Calculated properties

GaZn<sub>2</sub>Ge in No. 160 was studied in PET-OMat-S (machine-learned potential), where its lowest Γ-point phonon frequency excluding acoustic modes (imaginary reported as negative) equals 89.36 cm^-1.